| compound | system | theory | remark | result |
|---|---|---|---|---|
| Si0.5Ge0.5(100)-2×1 with 1 ML of Cl (one on every dimer atom) | surface Si atom (bonded to Cl and Ge, and to 2 O of the adsorbate; 1.2 Å below the adsorbate-free surface's top heavy atom) beside reacted O3 (split into 2 × O (on Si) and O (on Ge and Si)), surface coverage 0.82 nm⁻² | r2SCAN ΔSCF on r2SCAN+rVV10 geometries | one random arrangement of the alloy; other products may be lower | Si 2p3/2 binding energy (referenced to the vacuum level of the adsorbate-free surface, calibrated to one measured line) 107.29 eV; ΔEB(Si 2p3/2) relative to the substrate line 1.98 eV; Si 2p3/2 XPS shift due to initial-state effects, measured from the substrate's own peak 0.84 eV; final-state (screening) contribution to the Si 2p3/2 binding energy shift from the substrate line 1.14 eV |
| α-cristobalite SiO2(101) surface with 4.9 single silanol groups per nm² | Si atom (in C2H9N2Si; bonded to H and 2 N, and to O of the surface) of the adsorbed product of the step O-SiH(NMe2)2* + NH3 → O-SiH(NH2)(NMe2)* + HNMe2 (earlier: SiH(NMe2)3 binds at O-H and loses NMe2 as HNMe2), surface coverage 0.61 nm⁻² | PBEsol ΔSCF on r2SCAN+rVV10 geometries | its lab check passed, but had no case like this; the product may have lower forms | Si 2p3/2 binding energy (referenced to the vacuum level of the adsorbate-free surface, calibrated to one measured line) 107.47 eV; ΔEB(Si 2p3/2) relative to the substrate line -0.94 eV |